According to r2SCAN, ZrAl4C4 in P-3m1 has an rms Fermi velocity of 3.21 10⁵ m/s, an a-axis plasma frequency of 2.22 eV, a Drude plasma frequency for E ∥ b of 2.22 eV and a ħω_p,c of 0.38 eV.
At the r2SCAN level, Sc2Al3 in Fdd2 shows an rms Fermi velocity of 3.24 10⁵ m/s, an a-axis plasma frequency of 3.47 eV, a Drude plasma frequency for E ∥ b of 2.63 eV and a ħω_p,c of 3.37 eV.
At the r2SCAN level, Hf4AlC3 in P63/mmc shows an rms Fermi velocity of 6.25 10⁵ m/s, an a-axis plasma frequency of 3.90 eV, a Drude plasma frequency for E ∥ b of 3.90 eV and a ħω_p,c of 1.90 eV.